DFT results

| Formula | Symmetry | System | Theory | Remark | Result |
|---|---|---|---|---|---|
| ScSi₂TaO₈ | I4̄ | - | DFT-PBEsol | - | calculated max. energy gap near EF 3.594 eV; calculated HOMO-LUMO gap 3.594 eV |
| Zr₂NbTi₃Ge₂Si | Amm2 | - | LAK | - | density of states N(E) averaged over approximately EF ± 0.4 eV 0.408 states/eV per atom |
| SrAgZnSi₂ | I4̄m2 | (1 0 0) surface, 8.5 Å thin film | OFR2 | doubtful: it includes the strain energy of another functional's geometry | surface energy 1.05 J/m² |
| Mg₂ZnTe₃ | Cc | (0 1 0) surface, 13.4 Å thin film | rev-vdW-DF2 | - | valence band maximum below the vacuum level 5.80 eV |
| Ta₅Rh | P4/mmm | - | PET-OMAD-S (machine-learned potential) | - | K0 199 GPa |
| AgBr₃ | R3̄m | (112̄0) surface, 12.5 Å thin film | DFT (r2SCAN) | - | calculated VBM–CBM gap 0.67 eV |
| Cs4ClI3 | Cmmm | Rb substituting for Cs (next to 1 Cl and 5 I), 1 in 16 | GW (G₀W₀@r2SCAN) | - | calculated max. energy gap near EF 6.056 eV; calculated HOMO-LUMO gap 6.056 eV |
| chalcopyrite MgSnSb₂ | - | Cu at the Mg position, substitution level 1/10 | DFT-PBEsol | - | substitution energy 1.08 eV |